[DFT (r2SCAN)] Pca2₁ ZrO2 with 3.12% Ce on the cation sites, stress-free, one quasi-random Zr31CeO64 cell (remark: not checked against measurements): calculated energy band gap (counting any defect levels) = 2.36 eV
[r2SCAN+rVV10] otherwise H-terminated Si(001)-(2×1), reaction SiHCl3(g) → SiHCl2* + Cl* (dissociative adsorption; SiHCl2 goes to the Si atom and Cl to the Sb atom) at the two atoms of one dimer (bare Si and bare Sb), 2.36 nm² cell (remark: not checked against measurements; other bonds change too; the surface rearranged as it relaxed): reaction energy relative to the separated reactants = -0.05 eV
[PBEsol on r2SCAN geometries] interstitial Zn in amorphous Si3N4, charge +2, Fermi level at mid-gap, mean over cells' lowest sites (remark: not checked against measurements; a learned potential made the glass; the guest binds to a flaw of the glass in some cells): solution energy relative to bulk Zn = 1.24 eV, solution energy relative to a free Zn atom = -0.34 eV
[r2SCAN on HSE06 geometries] rutile SnO2, complex formed by the O vacancy and substitutional N on the O site (V_O–N_O), charge +2, spin 1/2, about C2v symmetry, nucleus: O with 3 Sn at 2.04 to 2.11 Å, 2.85 Å from the atom with the most spin, mean of 4 alike (remark: in a test radical the isotropic part was over 25% off the all-electron value): ¹⁷O isotropic hyperfine coupling constant = -2.01 MHz, axial component of the ¹⁷O hyperfine tensor, (A∥ − A_iso)/2 = -3.97 MHz
[r2SCAN-D4//ωB97X-D3(BJ)] the gas-phase dissociative electron attachment e⁻ + Pd(hfac)2 → Pd(hfac)⁻ + hfac, hfac: hexafluoroacetylacetonato (remark: not checked against measurements): thermodynamic threshold (T = 0 K) = 2.18 eV
[harmonic transition-state theory on RPBE//rev-vdW-DF2] Cl abstraction from SiCl2N(C(CH3)(NCH3))(CH3)* by the Si-terminated CoSi2(111) surface to give SiClN(C(CH3)(NCH3))(CH3)* and Cl*: lg(k_fwd/s⁻¹) at 200 °C = 7.0, lg(k_fwd/s⁻¹) at 300 °C = 8.1, lg(k_fwd/s⁻¹) at 400 °C = 8.8, log₁₀(k_−1/s⁻¹), reverse step, per site with θ = 1 for each reacting adsorbate, T = 300 °C = 8.4
[r2SCAN+rVV10 on rescaled rev-vdW-DF2 geometries] one copper atom replacing a host atom in the outermost atomic plane of the stepped (10-15) face of ruthenium (remark: the same calculation in rev-vdW-DF2 missed its lab check on pure metals): substitution energy of Cu for Ru relative to bulk Cu and bulk Ru = -0.29 eV, segregation energy relative to the equivalent site 3.9 Å below the surface (negative if this site is favored) = -1.12 eV
[hybrid DFT (HSE06)] Si dangling bond backed by two O and one Si near the SiO2/Si(110) interface, 1.4 Å into the amorphous SiO2 from interface 1, total charge 0, reaction: Si-H → bare Si + H in a nearby bond (remark: one path at one site in one model; the bonds that change differ from those named; this method missed its lab check): ΔE = E_final − E_initial = 2.42 eV